DFT results

r²SCAN predicts that an In atom (bonded to 5 O; 3.81 Å from the defect) at interstitial H (charge -1; as H on metal; nearest metals In at 1.9 Å, In at 2.0 Å, Ga at 3.2 Å, Ga at 3.3 Å and In at 3.3 Å) in amorphous In-Ga-Zn oxide (In:Ga:Zn = 2:1:1) (remark: not checked against measurements; a learned potential made the glass; usually not the lowest form at this charge; without the cell's charged background, about 0.2 eV higher per unit of positive charge; with the core hole its sign may differ) has an initial-state In 1s binding-energy shift (relative to its element's mean in the defect-free film) of 0.04 eV and an initial-state In 1s binding-energy shift (relative to the same atom without the defect) of -0.09 eV.

GGA-PBEsol predicts that the step running along the [1-11] direction on the (110) facet of cubic elemental tantalum (Im-3m, No. 229) (obtained from the unreconstructed stepped (6 5 -1) surface with single-layer steps and 14.7 Å terraces) (remark: the same calculation in r2SCAN+rVV10 missed its lab check) has a step formation energy per period of 515 meV and a step formation energy per length of 181.2 meV/Å.

harmonic transition-state theory on rev-vdW-DF2 gives the reaction Ti(C2H5)CpCl2* + H* → TiCpCl2* + C2H6* on Al-terminated Al3Ti(110) (remark: this method missed its lab check on barriers; a bond is so stretched that an adsorbate may be little more than its pieces; the barrier may be far too high, as the path may not begin at the reactant's lowest pose; the path may not begin at the reactant's pose) a log10 of the forward rate constant in s⁻¹ (200 °C, per site at unit coverages) of 2.7, a log10 of the forward rate constant in s⁻¹ (300 °C, per site at unit coverages) of 4.5 and a log10 of the forward rate constant in s⁻¹ (400 °C, per site at unit coverages) of 5.8.

HSE06+D3(BJ)//r2SCAN+rVV10 predicts that a 4-atom Co cluster on bare β-Si3N4(0001) (unreacted with the surface) (remark: the same calculation in r2SCAN+rVV10 missed its lab check; an atom lies within the surface; the program warned about an electronic state; the surface is metastable, as it has a lower form) has an energy of the heaped or upright form less the flat-lying form of 0.16 eV.

ωB97M(2)//PBE0-D3(BJ) gives the gas-phase reaction SbH2Et → SbH + C2H6 (remark: not checked against measurements; the products need a change of spin) an activation enthalpy at 298 K (one step) of 180.0 kJ/mol.

ωB97M-V//ωB97X-D3(BJ) predicts that gaseous ZrCl3I (name: trichloroiodozirconium) has a vertical ionization energy of 10.14 eV.

r2SCAN+rVV10 gives a rutile TiO2 supercell (8 formula units) with 2 Ga and 1 W substituting for Ti atoms (most stable arrangement identified, C2 cell fully relaxed at 0 GPa) (remark: not checked against measurements) an effective coordination number of W of 5.9, a largest displacement of W from its ideal site of 0.10 Å, a mean bond length of Ga of 1.979 Å, a shortest bond of Ga of 1.958 Å, an effective coordination number of Ga of 6 and a largest displacement of Ga from its ideal site of 0.02 Å.

rev-vdW-DF2 gives CH3N(a) → CH2N(a) + H(a) on the Si-terminated (10-12) face of NbSi2 (remark: this method missed its lab check; the surface itself rearranges) an activation barrier from the adsorbed reactant of 0.91 eV.